First-principles data

When Tl$_3$VO$_4$ (Imm2, no. 44) is calculated with PET-OMat-S (machine-learned potential), the volume is 21 Å³ per atom.
We ran DFT (PBEsol) on Pt$_8$Ag (I4/mmm, no. 139) and found that its volume is 15 Å³ per atom.
When Pt3TeSSe4 (P3m1) (+2% biaxial strain in the (0001) plane) is calculated with rVV10, the volume is 22 Å³ per atom.
When ordered Hg$_{0.5}$Zn$_{0.5}$S$_{0.75}$Se$_{0.25}$ (P3m1, no. 156) is calculated with DFT (PBEsol), the volume is 23 Å³ per atom.
When CuSbTe (Pmn2$_1$, no. 31) is calculated with hybrid DFT (HSE06), the volume is 24 Å³ per atom.
When B$_2$PAs (P$\bar{4}$m2, no. 115) (-1.2% [100] uniaxial strain) is calculated with GFN1-xTB (tight binding), the volume is 12 Å³ per atom.
We ran DFT (PBEsol) on Rh$_3$AsP (I2$_1$2$_1$2$_1$, no. 24) (+0.8% isotropic strain within the (100) plane) and found that its volume is 14 Å³ per atom.
We ran vdW-DF2 on BaRh2GeAs (I4mm) (+3% biaxial strain in the (001) plane) and found that its volume is 24 Å³ per atom.
When BeCN$_2$ (I$\bar{4}$m2, no. 119) (-2% [001] uniaxial strain) is calculated with DFT (r2SCAN), the volume is 9 Å³ per atom.
When LiIn$_3$ (I4/mmm, no. 139) is calculated with PET-OMAD-S (machine-learned potential), the volume is 23 Å³ per atom.
We ran AM05 on Fr$_3$HBrCl (C2/m, no. 12) and found that its volume is 45 Å³ per atom.
When Ga$_2$AlAs$_3$ (I$\bar{4}$m2, no. 119) (+1% isotropic strain within the (001) plane) is calculated with DFT (r2SCAN), the volume is 23 Å³ per atom.